Calculated properties

compound & space group & system & method & remark & result & measured \\
\hline
ordered Hf0.5Zr0.5O2 & P-1, no. 2 & interstitial B, ordered phase of the alloy & r2SCAN with HSE06 band edges & a lower state may be missing; a charge may not be stable; the host's gap may be too narrow & donor level (+1/0) above Ev 4.65 eV; donor level (+1/0) below Ec 0.73 eV; acceptor level (0/-1) above Ev 4.75 eV; acceptor level (0/-1) below Ec 0.63 eV & - \\
Mn_Hf in free-standing monolayer 1T-HfS2 & - & - & hybrid DFT (HSE06) & the defect holds the carrier little better than the perfect sheet does; one charge is never the lowest in HSE06 (negative U); such values missed their lab check & donor level (+1/0) above Ev -0.36 eV; donor level (+1/0) below Ec 2.54 eV; (+1/0) charge transition level relative to the vacuum level -7.42 eV & - \\
β-Si3N4 & P63/m & Hf on Si's site & G0W0@r2SCAN + r2SCAN relaxation energies & spin-orbit coupling matters here, and is left out; less sure for a partly filled d or f shell; a charge may not be stable; an unsure finite-size correction; the carriers may be the host's own; the host's gap may be too narrow; not converged with the cell's size; not checked against measurements & transition level (-2/-4) above Ev 6.11 eV & - \\
Cu_Sn in free-standing monolayer 1T-SnS2 & - & - & r2SCAN+rVV10 & such values missed their lab check & acceptor level (0/-1) above Ev 1.08 eV; acceptor level (0/-1) below Ec 0.87 eV; (0/-1) charge transition level relative to the vacuum level -6.03 eV; double acceptor level (-1/-2) above Ev 2.45 eV; double acceptor level (-1/-2) below Ec -0.49 eV; (-1/-2) charge transition level relative to the vacuum level -4.67 eV & - \\
4H-CSi & P63mc, no. 186 & complex formed by a substitutional F impurity at the C site and interstitial F, ground-state configuration in each charge state & DFT (r2SCAN) & not checked against measurements & donor level (+1/0) above Ev 2.16 eV; ∂(ε(+1/0) − E_VBM)/∂P 5 meV/GPa; pressure coefficient of the depth of the (+1/0) charge transition level below the conduction band edge -3 meV/GPa & - \\
O on Sb's site in free-standing monolayer antimonene (buckled honeycomb) & - & - & hybrid DFT (HSE06) & a charge is only barely stable; such values missed their lab check & donor level (+1/0) above Ev 0.01 eV; donor level (+1/0) below Ec 1.79 eV; (+1/0) charge transition level relative to the vacuum level -5.23 eV & - \\
in-plane V_S–V_S complex in freestanding single-layer 2H-MoS2 & - & - & dielectric-dependent range-separated hybrid r2SCAN & such values missed their lab check & double acceptor level (-1/-2) above Ev 2.86 eV; double acceptor level (-1/-2) below Ec -0.10 eV; (-1/-2) charge transition level relative to the vacuum level -3.80 eV & - \\
single Mo vacancy in a freestanding 2H-MoSe2 monolayer & - & - & hybrid DFT (HSE06) & such values missed their lab check & double acceptor level (-1/-2) above Ev 1.98 eV; double acceptor level (-1/-2) below Ec -0.01 eV; (-1/-2) charge transition level relative to the vacuum level -3.74 eV & - \\
diamond cubic Si & Fd-3m & interstitial Sc, in its lowest form at each charge & hybrid DFT (HSE06) & the spin is unsure & donor level (+1/0) above Ev 0.93 eV; ∂(ε(+1/0) − E_VBM)/∂P -17 meV/GPa; pressure coefficient of the depth of the (+1/0) charge transition level below the conduction band edge 0 meV/GPa & Si (Fd-3m): defect level below the conduction band 0.21 eV (for Sc, donor, interstitial, DLTS) \\
GaInO4Zn & P2/m, no. 10 & complex formed by a substitutional Hf impurity at the In site and an O interstitial, ordered-cation model, ground-state structure for each q & hybrid DFT (HSE06) & not checked against measurements & double donor level (+2/+1) above Ev 0.57 eV; ∂(ε(+2/+1) − E_VBM)/∂P -34 meV/GPa; pressure coefficient of the depth of the (+2/+1) charge transition level below the conduction band edge 57 meV/GPa & - \\
S_Sn in free-standing puckered monolayer SnS & - & - & r2SCAN+rVV10 & the same atoms are lower as another defect; an unsure charge correction; such values missed their lab check & transition level (0/-2) above Ev 0.77 eV; transition level (0/-2) below Ec 1.10 eV; (0/-2) charge transition level relative to the vacuum level -4.18 eV & - \\
hexagonal GaN & - & substitutional Ge impurity at the N site, M_tot = 2 μ_B at q = +3, M_tot = 3 μ_B at q = +2 & DD-r2SCAN & one charge is never the lowest (negative U); the same atoms are lower as another defect; the spin is unsure & triple donor level (+3/+2) above Ev 0.35 eV; triple donor level (+3/+2) below Ec 3.35 eV & - \\
low quartz (O2Si) & - & complex formed by a substitutional B impurity at the Si site and a substitutional C impurity at the Si site, ground-state configuration in each charge state & hybrid DFT (HSE06) & the pair may not be bound; its two charges lie on unlike sites or axes; not checked against measurements & acceptor level (0/-1) above Ev 3.35 eV; ∂(ε(0/-1) − E_VBM)/∂P -274 meV/GPa; pressure coefficient of the depth of the (0/-1) charge transition level below the conduction band edge 379 meV/GPa & - \\
alpha-Al2O3 & - & interstitial Ni, ground-state configuration in each charge state & DFT (r2SCAN) & not checked against measurements & double donor level (+2/+1) above Ev 3.83 eV; ∂(ε(+2/+1) − E_VBM)/∂P -5 meV/GPa; pressure coefficient of the depth of the (+2/+1) charge transition level below the conduction band edge 55 meV/GPa & - \\
HfO2 & Pca21, no. 29 & substitutional Ir impurity at the Hf site & hybrid DFT (HSE06) & spin-orbit coupling matters here, and is left out; less sure for a partly filled d or f shell; the host's gap may be too narrow & double donor level (+2/+1) above Ev 0.99 eV; double donor level (+2/+1) below Ec 5.08 eV; donor level (+1/0) above Ev 1.72 eV; donor level (+1/0) below Ec 4.36 eV; acceptor level (0/-1) above Ev 2.67 eV; acceptor level (0/-1) below Ec 3.41 eV & - \\
alpha-OSn & - & substitutional B impurity at the Sn site & HSE06 + a hydrogenic model with r2SCAN's band mass & an unsure finite-size correction; this method missed its lab check & donor level (+1/0) above Ev 0.33 eV; donor level (+1/0) below Ec 0.01 eV & - \\